Q: What does r2SCAN+rVV10 give for Cr(110) on fluorite-structured CdF₂(110) (remark: this method failed a lab check: a work of adhesion's change between two substrates)?
A: The ideal work of separation is 2.20 J m⁻², the work of adhesion Wad (at most 2γ_metal) is 2.20 J m⁻² and the wetting angle θ is 107 °.

Task: estimate the r2SCAN+rVV10 with HSE06 band edges result for a cubic MgAl₂O₄(110)/antifluorite K₂Te(110) stack.
Answer: valence band discontinuity ΔEv (positive if higher in MgAl₂O₄) -2.01 eV and conduction band discontinuity ΔEc (positive if higher in MgAl₂O₄) 2.47 eV

Q: What does HSE06 give for a tetragonal InGaP₂(112) [zincblende (110)]/cubic AlP(110) stack (remark: not checked against measurements)?
A: The valence band discontinuity ΔEv (positive if higher in InGaP₂) is 0.69 eV and the conduction band discontinuity ΔEc (positive if higher in InGaP₂) is 0.22 eV.

Task: estimate the r2SCAN+rVV10 result for Sn(100) on delafossite-structured PdCoO₂(01−12) (remark: this method failed its lab check).
Answer: ideal work of separation 1.42 J m⁻², work of adhesion Wad (at most 2γ_metal) 1.19 J m⁻² and wetting angle θ 0 °

Q: What does r2SCAN give for the HfO₂–crystalline Zr₃ScC₄ interface, interfacial oxygen 7 nm⁻² (remark: a learned potential made the glass; this method failed its lab check)?
A: The effective work function is 4.073 eV.

Q: What does r2SCAN+rVV10 give for the rhombohedral Ba₃Nb₂O₈(0001)/cubic CdF₂(111) interface?
A: The ideal work of separation is 0.63 J m⁻², the shortest nearest-neighbor distance across the interface is 2.21 angstrom and the interface dipole barrier is -2.56 eV.

Task: estimate the r2SCAN+rVV10 with HSE06 band edges result for a double perovskite Ca₃WO₆(10-1)/tetragonal AlInAs₂(112) [zincblende (110)] stack.
Answer: valence band discontinuity ΔEv (positive if higher in Ca₃WO₆) -3.18 eV and conduction band discontinuity ΔEc (positive if higher in Ca₃WO₆) 0.05 eV

Q: What does HSE06+SOC give for Al0.8125Ga0.1875P/AlP on Al0.5Ga0.5P(001)?
A: The conduction band discontinuity ΔEc (positive if higher in AlP) is -0.105 eV, the valence band discontinuity ΔEv (positive if higher in Al₀.₈₁₂₅Ga₀.₁₈₇₅P) is 0.100 eV, the calculated bandgap of Al₀.₈₁₂₅Ga₀.₁₈₇₅P is 2.232 eV and the calculated bandgap of AlP is 2.227 eV.

Task: estimate the r2SCAN+rVV10 result for Pt(001) on ZrO2(110) (polar orthorhombic hafnia structure).
Answer: interfacial distance 2.08 angstrom

Task: estimate the r2SCAN+rVV10 result for P-3m1 Ag2F(01-11) on P63/mmc MnSb(10-10).
Answer: ideal work of separation 1.08 J m⁻², shortest nearest-neighbor distance across the interface 2.06 angstrom and Φ(Ag₂F) − Φ(MnSb) -0.03 eV

Task: estimate the r2SCAN result for H interstitial at the Ti₅Si₃/Si₀.₅Ge₀.₅ interface with Ti₅Si₃(0001) ∥ Si₀.₅Ge₀.₅(111) (1.88·10¹⁴ at./cm²) (remark: an idealized interface; this method failed its lab check).
Answer: n-type Schottky barrier height 0.44 eV and p-type Schottky barrier height 0.16 eV

Q: What does r2SCAN+rVV10 give for the cubic ZnFe₂O₄(110)/cubic HfO₂(110) interface?
A: The ideal work of separation is 1.84 J m⁻², the shortest nearest-neighbor distance across the interface is 1.89 angstrom and the interface dipole barrier is 0.44 eV.

Task: estimate the r2SCAN with HSE06 band edges result for Pd on a BP(001) substrate (remark: this method failed a lab check: a barrier's change between two contacts on one III–V crystal; this method failed a lab check: a barrier's change between two nitrides or other such compounds on Si or Ge).
Answer: Schottky barrier Φn 1.50 eV and Schottky barrier Φp 0.44 eV

Task: estimate the r2SCAN+rVV10 result for Cu(111) on ZrO2(101) (tetragonal zirconia structure).
Answer: interfacial distance 1.90 angstrom

Q: What does r2SCAN give for PdSi on 6H-SiC(0001)?
A: The interface energy is 1.53 J m⁻².

Q: What does r2SCAN+rVV10 give for Bi(0001) on ZrO₂(101) (tetragonal zirconia type) (remark: this method failed a lab check: a work of adhesion's change between two substrates)?
A: The ideal work of separation is 0.33 J m⁻², the work of adhesion Wad (at most 2γ_metal) is 0.33 J m⁻² and the wetting angle θ is 86 °.

Q: What does r2SCAN with hybrid band edges give for AlLaO₃ deposited on GaAs(001) (remark: a learned potential made the glass; this method failed its lab check)?
A: The valence band offset (barrier for holes) is 2.63 eV and the IPE barrier Φe is 3.37 eV.

Task: estimate the r2SCAN+rVV10 with HSE06 band edges result for face-centered cubic Rh(111)/rhombohedral RbDyS₂(0001) (remark: this method failed a lab check: a barrier's change between two metals on one substrate; 4f levels left out).
Answer: Schottky barrier Φn 2.87 eV and Schottky barrier Φp 0.27 eV

Task: estimate the r2SCAN+rVV10 with dielectric-dependent hybrid r2SCAN band edges result for Fm-3m PbTe(111) on F-43m CdTe(111)B, fit 3 (remark: this method missed its lab check).
Answer: valence band discontinuity ΔEv (positive if higher in PbTe) 0.35 eV and conduction band discontinuity ΔEc (positive if higher in PbTe) -0.86 eV
In the lab, the interface of PbTe with CdTe shows a valence band offset of 0.135 eV (in size, (111) face, PbTe on CdTe(111)B, photoemission) and a conduction band offset of 1.145 eV (in size, (111) face, PbTe on CdTe(111)B, photoemission).

Q: What does r2SCAN+rVV10 give for Cu₃Au(111) on fluorite-structured CaF₂(111)?
A: The interfacial distance is 2.56 angstrom.

Task: estimate the r2SCAN+rVV10 result for Ta(110) on N-ended ε-Fe2N-structured Ta₂N(−12−11).
Answer: ideal work of separation 4.62 J m⁻², work of adhesion Wad (at most 2γ_metal) 4.62 J m⁻², wetting angle θ 52 ° and interfacial distance 1.24 angstrom

Task: estimate the r2SCAN+rVV10 result for the cubic perovskite RbGeI₃(100)/orthorhombic Sb₂S₃(100) interface.
Answer: ideal work of separation 0.24 J m⁻², shortest nearest-neighbor distance across the interface 2.56 angstrom and interface dipole barrier 0.66 eV

Task: estimate the r2SCAN+rVV10 result for the rhombohedral Ti₅Al₂C₃(0001)/t-ZrO₂(001) interface (remark: this method failed a lab check: work of separation).
Answer: ideal work of separation 3.28 J m⁻²

Task: estimate the r2SCAN+rVV10 with HSE06 band edges result for an Ag(111) contact to 1L-SnSe (remark: this method failed a lab check: a barrier's change between two contacts, against spectra).
Answer: Schottky barrier Φn 0.671 eV and Schottky barrier Φp 0.874 eV